{"formula": "bare β-Si3N4(10-10)", "case": "surface N atom (bonded to 2 Si, and to Zr of the adsorbate; level with the adsorbate-free surface's top heavy atom; one of 2 alike) beside reacted ZrCl4 (split into Cl2Zr (on N and Si) and 2 × Cl (on Si)), coverage 0.76 per nm²", "xc": "PBEsol ΔSCF on r2SCAN+rVV10 geometries", "remark": "its lab check passed, but had no case like this; other products may be lower", "N 1s core-level binding energy (CLBE, from the surface's pre-adsorption vacuum level, aligned to one measured peak) [eV]": 403.29, "N 1s chemical shift referenced to the substrate's own N 1s line [eV]": -0.37}